First-principles data

formula; symmetry; system; method; remark; result
β-Si₃N₄(0001) with Cl and NH coverages of 6.0 and 6.0 nm⁻²; -; etch step (*N)2(*NH)SiCl + HCl(g) → (*N)2SiCl2···*NH2 (HCl adding across the Si-N back bond (to *NH)), 1.50 nm² cell; transition-state theory on r2SCAN+rVV10; this method missed its lab check on barriers; "log10 of the rate of crossing the barrier in s⁻¹ (from the gas at 1 Torr, per free site, 25 °C) -31.0; log10 of the rate of crossing the barrier in s⁻¹ (from the gas at 1 Torr, per free site, 250 °C) -16.9; log10 of the rate of crossing the barrier in s⁻¹ (from the gas at 1 Torr, per free site, 600 °C) -9.3; log10 of the rate constant of crossing the barrier in s⁻¹ (from the adsorbed state, 25 °C) -24.6; log10 of the rate constant of crossing the barrier in s⁻¹ (from the adsorbed state, 250 °C) -9.6"
4H-SiC; -; pair made of N at the C position and F at the C position (N_C–F_C), 4H polytype, charge 0, on the C site with 4 Si at 1.89 Å and the C site with 4 Si at 1.88 to 1.90 Å, atom: N with 3 Si at 1.74 to 1.80 Å and 1 F at 2.25 Å, part of the defect; r2SCAN ΔSCF; such values missed their lab check; "core-level N 1s binding-energy shift (relative to N on C's site at charge +1) -2.25 eV; initial-state part of the N 1s shift (relative to N on C's site at charge +1) -2.54 eV; final-state (screening) part of the N 1s shift (relative to N on C's site at charge +1) 0.29 eV"
GaAs; F-43m; Bi on As's site at the antiphase boundary on (110), after sliding sideways from the ideal structure, charge 0; r2SCAN (VASP); "not checked against measurements; the reference site may not be converged"; segregation energy (on the site nearest the fault plane, negative if bound) -0.289 eV
α-cristobalite SiO₂(101) with a single-silanol density of 4.9 nm⁻²; -; band of the Si-O stretch of O bonded to Mo and Si (one mode per cell) at the reacting site after the step O-H* + Mo(NtBu)2(NMe2)2 → O-Mo(NtBu)2(NMe2)* + HNMe2, 1.6 nm² cell; DFT (PBEsol); "such values missed their lab check in r2SCAN+rVV10; the product may have lower forms"; harmonic wavenumber 1035 cm-1
N_O in amorphous In-Ga-Zn-O (In:Ga:Zn = 1:1:2); -; at an O site originally bonded to Zn at 1.97 Å, Zn at 2.07 Å, In at 2.13 Å, In at 2.29 Å; r2SCAN meta-GGA; "a learned potential made the glass; not checked against measurements, and a related check on crystals missed; a single hole may be bound too weakly; one site in one model"; "transition level below conduction band (+1/0) 1.24 eV; transition level below conduction band (0/-1) 0.62 eV; transition level above valence band (+1/0) 0.08 eV; transition level above valence band (0/-1) 0.70 eV"
pristine (100) surface of TiN; -; "reaction BuCHCH2 → C6H11* + H* (by C-H scission, on the surface's metal atoms; BuCHCH2 = 1-hexene), 1.16 nm² cell"; optB88-vdW//r2SCAN+rVV10; r2SCAN+rVV10 missed its lab check on barriers; transition-state energy (relative to the separated reactants) 0.52 eV
CH₂NC adsorbed on the Co/Si-terminated CoSi(100) surface; -; -; rev-vdW-DF2; this method missed its lab check; formation energy (against CH4(g), NH3(g) and H2(g)) 3.11 eV
one Ne atom on free-standing monolayer 1H-MoS2 with one Mo vacancy; -; in its well within the opening; r2SCAN+rVV10; -; net spin moment 0.00 μB
ionizing electron–NbCl₅(PH₃) collision in the gas phase that yields the NbCl₅ cation, a neutral PH₃ fragment and 2 free electrons; -; -; ωB97M-V//ωB97X-D3(BJ); not checked against measurements; thermochemical threshold energy at 0 K 10.74 eV
isolated neutral He–Sn atom pair; -; lowest electronic state found, the interaction energy over the bare nuclei's repulsion; scalar-relativistic r2SCAN; not checked against measurements; "screening function (0.1 Å apart) 0.467; screening function (0.125 Å apart) 0.403; screening function (0.15 Å apart) 0.352; screening function (0.2 Å apart) 0.280; screening function (0.25 Å apart) 0.227; screening function (0.3 Å apart) 0.183"
bare W(110); -; C atom (bonded to 3 H and S) of intact adsorbed MeSH, coverage 0.88 per nm²; r2SCAN+rVV10; at best metastable, as a reacted form is lower; "bond length C-H 1.09 Å; bond length C-S 1.82 Å; height above the adsorbate-free surface's top heavy atom 3.4 Å"
the aqueous cleavage of the Si-O bond of Si(NHSiH3)2(OH)-OSiH3 (a cluster model of silicon oxynitride) by water; -; 3 further explicit waters, in pure water, associative path; LC-ωPBE-D3(BJ)/SMD//B3LYP-D4; "this method missed its lab check; the change with temperature is unreliable"; "log10 of the Eyring rate per bond in s⁻¹ (80 °C, in pure water) -1.4; log10 of the Eyring rate per bond in s⁻¹ (160 °C, in pure water) -0.8"
three-layer MoS₂/WS₂/MoS₂ van der Waals heterostructure in the AbA CaC AcA configuration (listed from the bottom up); -; sites lettered from the bottom, anions in capitals, strained to a common lattice; r2SCAN+rVV10; not checked against measurements; "share of the conduction band minimum on layer 2 from the bottom 0.00 %; share of the conduction band minimum on layer 3 from the bottom 100 %"
rhombohedral LaNi₂Si; R3̄m, rhombohedral; -; PBEsol + Boltzmann transport with electron-phonon scattering; "the same calculation in r2SCAN missed its lab check on Hall coefficients for a constant mean free path; so anisotropic that a polycrystal's value can lie far from the mean"; "ordinary weak-field Hall coefficient at 295 K (negative if electron-like) (field along a) 2.08 ×10⁻¹⁰ m³/C; ordinary weak-field Hall coefficient at 295 K (negative if electron-like) (field along c) 2.47 ×10⁻¹⁰ m³/C; ordinary weak-field Hall coefficient at 295 K (negative if electron-like) (averaged over directions) 2.21 ×10⁻¹⁰ m³/C; phonon-limited Hall mobility at 295 K (from the means over directions) 12 cm²/(V s)"
polar Pca2₁ phase of HfO₂ with 3.12 cat.% Ta and N on 1.56% of anion sites; -; stress-free, one quasi-random Hf31TaO63N cell, uniform polarization reversal with the polar and spacer layers swapping roles; r2SCAN+rVV10; "not checked against measurements; another path to the same state is lower"; switching barrier 88.3 meV per formula unit
substrate-free Hf₀.₅Zr₀.₅O₂ film with a thickness of 8 cation layers, cut parallel to the (111) plane of the polar Pca21 crystal; -; polar axis c, Hf and Zr in alternate planes, bare; r2SCAN+rVV10; "not checked against measurements; includes the effect of the field from its faces' net charge"; "excess stress per face along the cell's 7.14 Å edge (positive if tensile) 2.14 N/m; excess stress per face perpendicular to the cell's 7.14 Å edge (positive if tensile) 2.51 N/m; magnitude of the shear excess stress per face along the cell's 7.14 Å edge 0.31 N/m"